{"compound": "inward diffusion of H at the Pd(111) surface", "system": "the most weakly bound atom of an adsorbed layer of 15.1 H atoms/nm² (9 per cell), with the others left on the surface, from its most stable site up to 2.15 Å deep to that 2.15 to 4.3 Å deep", "method": "RPBE on rescaled rev-vdW-DF2 geometries", "remark": "not checked against measurements", "energy barrier for the entire pathway, neglecting zero-point vibrational energy [eV]": 0.14}
{"compound": "Si(100)-(2×1) with a monolayer of hydrogen (one H on every dimerized Si)", "system": "reaction Si-H* + La(iPrCp)3 → Si-La(iPrCp)2* + iPrCpH (ligand exchange on a hydrogen-ended surface), simulation box cross-sectional area: 1.18 nm2", "method": "rev-vdW-DF2//r2SCAN+rVV10", "remark": "not checked against measurements", "largest energy rise from any state to any later state along the reaction coordinate, including product desorption [eV]": 1.62}